[r2SCAN+rVV10] freestanding HfO2 membrane with (101) faces and 6 cation layers, derived from the tetragonal P42/nmc polymorph, indexed on a 3.6 × 3.6 × 5.2 Å cell, bare, doped with 2 N for O and 1 O vacancy per 45 Å² cell, dopants in the second cation layer (remark: not checked against measurements; the doped film is only metastable): solution energy (taking up NH3 and giving off H2O) = 2.449 eV per N, change on doping in the vacuum-level step (face near the dopants minus far face) = -1.00 eV
[r2SCAN+rVV10] a free-standing (-111) film of 6 cation layers cut from monoclinic (P21/c) ZrO2, bare, doped with 2 N for O and 1 O vacancy per 44 Å² cell, dopants in the outermost cation layer (remark: not checked against measurements): solution energy (taking up NH3 and giving off H2O) = 2.718 eV per N, change on doping in the vacuum-level step (face near the dopants minus far face) = -0.90 eV
[r2SCAN on r2SCAN+rVV10 geometries] free-standing Hf0.5Zr0.5O2 slab (parent phase: polar orthorhombic Pca21, orientation: (001), cation layers: 6), polar axis c, Hf and Zr in alternate planes, 1×2 cell, with 2 × (OH⁻ added on the positive face and H⁺ added on the negative face), doped with 2 N for O and 1 O vacancy per 53 Å² cell, dopants in the outermost cation layer at the polarization's positive face (remark: not checked against measurements; includes a lasting rearrangement of the host): solution energy (taking up NH3 and giving off H2O) = 2.211 eV per N